First-principles data

Calculations on gaseous InCl3(PH3) (name: trichloro(phosphine)indium) with binary-encounter-Bethe (BEB) theory on Hartree-Fock orbitals with an ωB97M-V threshold (remark: not checked against measurements) yield an electron-impact ionisation rate coefficient for Maxwellian electrons at kT = 2 eV of 2.9e-16 m³/s, an electron-impact ionisation rate coefficient for Maxwellian electrons at kT = 3 eV of 2.9e-15 m³/s, an electron-impact ionisation rate coefficient for Maxwellian electrons at kT = 5 eV of 2.1e-14 m³/s and an electron-impact ionisation rate coefficient for Maxwellian electrons at kT = 10 eV of 1.2e-13 m³/s.
With binary-encounter-Bethe (BEB) theory on Hartree-Fock orbitals with an ωB97M-V threshold, we obtain for gaseous Mo(CO)5(OH2) (name: aquapentacarbonylmolybdenum) (remark: not checked against measurements; its ionization threshold is unsure; Hartree-Fock's electronic state may differ from DFT's) an electron-impact ionisation rate coefficient for Maxwellian electrons at kT = 2 eV of 1.2e-15 m³/s, an electron-impact ionisation rate coefficient for Maxwellian electrons at kT = 3 eV of 6.3e-15 m³/s, an electron-impact ionisation rate coefficient for Maxwellian electrons at kT = 5 eV of 3e-14 m³/s and an electron-impact ionisation rate coefficient for Maxwellian electrons at kT = 10 eV of 1.4e-13 m³/s.